Ti(La) in T′-La2CuO4 (I4/mmm) (substituted fraction x = 1/10) was studied in N12, where its D(E) averaged from about 0.4 eV below to about 0.4 eV above EF equals 0.097 states/eV per atom.
Within OFR2, InSn (P-6m2) (remark: doubtful) is found to have a D(E) averaged from about 0.4 eV below to about 0.4 eV above EF of 0.498 states/eV per atom.
Neutral Al(i) in LaAl2Si2 (P-3m1) (calculated in a cell of 45 atoms) was studied in r²SCAN+SOC, where its D(E) averaged from about 0.4 eV below to about 0.4 eV above EF equals 0.326 states/eV per atom.
Within SOGGA, PdAl2 (Fm-3m) (remark: doubtful) is found to have a D(E) averaged from about 0.4 eV below to about 0.4 eV above EF of 0.343 states/eV per atom.
Within TM, Sn(Ga) in In2GaSb3 (C2/m) (substituted fraction x = 1/4) is found to have a D(E) averaged from about 0.4 eV below to about 0.4 eV above EF of 0.379 states/eV per atom.
Within AM05, a neutral Sr vacancy in SrPd2In (P63/mmc) (32-atom cell) is found to have a D(E) averaged from about 0.4 eV below to about 0.4 eV above EF of 0.433 states/eV per atom.
W substituting for Mo in MoNi3 (P63/mmc) (1 in 6) was studied in HSE06, where its D(E) averaged from about 0.4 eV below to about 0.4 eV above EF equals 0.650 states/eV per atom.
Ti(Hf) in YHfB4 (P-3m1) (substituted fraction x = 1/9) was studied in PBEsol, where its D(E) averaged from about 0.4 eV below to about 0.4 eV above EF equals 0.230 states/eV per atom.
Neutral Va(Pd) (site 1 of 5) in Y3TaPd12 (P4/mmm) (calculated in a cell of 32 atoms) was studied in PBEsol, where its D(E) averaged from about 0.4 eV below to about 0.4 eV above EF equals 0.255 states/eV per atom.
Within r2SCAN, neutral Va(Ca) (8-fold site) in Ca3MgAg2 (P4/mmm) (calculated in a cell of 24 atoms) is found to have a D(E) averaged from about 0.4 eV below to about 0.4 eV above EF of 0.669 states/eV per atom.
Within r2SCAN, a neutral Mn-on-Ag antisite in Mn2Pd9Ag (P4/mmm) (48-atom cell) is found to have a D(E) averaged from about 0.4 eV below to about 0.4 eV above EF of 0.730 states/eV per atom, a spin polarization near the Fermi level of -23.88 %, a net spin magnetisation per cell of 48.11 Bohr magnetons and a maximum local spin moment of 4.332 Bohr magnetons.
Ta substituting for W in WMn2Si (Fm-3m) (1 in 8) was studied in PBEsol, where its D(E) averaged from about 0.4 eV below to about 0.4 eV above EF equals 0.574 states/eV per atom.
Neutral Al(Ni) (site 1 of 4) in PtNi4CuAl6 (P4mm) (calculated in a cell of 24 atoms) was studied in PBEsol, where its D(E) averaged from about 0.4 eV below to about 0.4 eV above EF equals 0.320 states/eV per atom.
Within N12, Bi(Ti) (site 1 of 3) in Ti3NbAl2N2 (P3m1) (substituted fraction x = 1/12) is found to have a D(E) averaged from about 0.4 eV below to about 0.4 eV above EF of 0.465 states/eV per atom.
Within rev-vdW-DF2, neutral Va(Bi) in HfZrBi (I4mm) (calculated in a cell of 27 atoms) is found to have a D(E) averaged from about 0.4 eV below to about 0.4 eV above EF of 0.856 states/eV per atom.
Neutral O(i) in RuI3 (P6_3/mcm) (calculated in a cell of 24 atoms) was studied in LDA (remark: doubtful: the cells may differ in a second way, such as a distortion that only some of them made, so their differences needn't come from the stated change), where its D(E) averaged from about 0.4 eV below to about 0.4 eV above EF equals 0.712 states/eV per atom.
Within r2SCAN, S(C) (next to 2 Hf, 3 Ta and 1 V) in HfTa4VC4 (P2/m) (substituted fraction x = 1/16) is found to have a D(E) averaged from about 0.4 eV below to about 0.4 eV above EF of 0.358 states/eV per atom.
CsCl-type RuAl was studied in PBEsol+SOC, where its D(E) averaged from about 0.4 eV below to about 0.4 eV above EF equals 0.771 states/eV per atom.
A neutral Ti-on-Al antisite (next to 6 Al, 3 Nb and 3 Ti) in Ti5NbAl2C4 (P3m1) (48-atom cell) was studied in vdW-DF2, where its D(E) averaged from about 0.4 eV below to about 0.4 eV above EF equals 0.420 states/eV per atom.
La2Rh4ZnGe3 (C222) was studied in optB86b-vdW, where its D(E) averaged from about 0.4 eV below to about 0.4 eV above EF equals 0.625 states/eV per atom.
Within r²SCAN+SOC, neutral Mo(Hf) (8-fold site) in Hf4MoPd3 (P4/mmm) (calculated in a cell of 32 atoms) is found to have a D(E) averaged from about 0.4 eV below to about 0.4 eV above EF of 0.797 states/eV per atom.
Re(W) in WMo2Cr (P4mm) (substituted fraction x = 1/8) was studied in WC, where its D(E) averaged from about 0.4 eV below to about 0.4 eV above EF equals 0.724 states/eV per atom.
Ga(Al) (10-fold site) in ScV4Al8 (I4/mmm) (substituted fraction x = 1/16) was studied in TM, where its D(E) averaged from about 0.4 eV below to about 0.4 eV above EF equals 0.674 states/eV per atom.
Ni9AlGe2 (P4/mmm) was studied in r2SCAN, where its D(E) averaged from about 0.4 eV below to about 0.4 eV above EF equals 0.599 states/eV per atom, its spin polarization near the Fermi level equals -32.15 % and its maximum local spin moment equals 0.345 Bohr magnetons.
Cl(S) in Hf3SSe3Te2 (P3m1) (substituted fraction x = 1/4) was studied in rVV10, where its D(E) averaged from about 0.4 eV below to about 0.4 eV above EF equals 0.286 states/eV per atom.
MnRhP (Pnma) was studied in rMS-RPBEl, where its D(E) averaged from about 0.4 eV below to about 0.4 eV above EF equals 0.299 states/eV per atom, its spin polarization near the Fermi level equals -32.20 % and its maximum local spin moment equals 3.299 Bohr magnetons.
Within r²SCAN+SOC, Bi(Ge) in Sc2Ge (P4/nmm) (substituted fraction x = 1/8) is found to have a D(E) averaged from about 0.4 eV below to about 0.4 eV above EF of 0.692 states/eV per atom.
Ta(Co) in L12 CoPt3 (substituted fraction x = 1/8) was studied in AM05, where its D(E) averaged from about 0.4 eV below to about 0.4 eV above EF equals 1.375 states/eV per atom, its spin polarization near the Fermi level equals -44.92 % and its maximum local spin moment equals 2.016 Bohr magnetons.
La8Bi4SbTe3 (R-3m) was studied in r2SCAN, where its D(E) averaged from about 0.4 eV below to about 0.4 eV above EF equals 0.422 states/eV per atom.
Si substituting for Ga in GaAlAs2 (P-3m1) (1 in 9) was studied in optPBE-vdW, where its D(E) averaged from about 0.4 eV below to about 0.4 eV above EF equals 0.365 states/eV per atom.
Co4Cu (P-6m2) was studied in HSE06 (remark: doubtful: the cell isn't fully relaxed), where its D(E) averaged from about 0.4 eV below to about 0.4 eV above EF equals 0.361 states/eV per atom, its spin polarization near the Fermi level equals -37.63 % and its maximum local spin moment equals 2.171 Bohr magnetons.
Within r²SCAN+D3(BJ), W3VS4Se4 (Cm) is found to have a D(E) averaged from about 0.4 eV below to about 0.4 eV above EF of 0.287 states/eV per atom.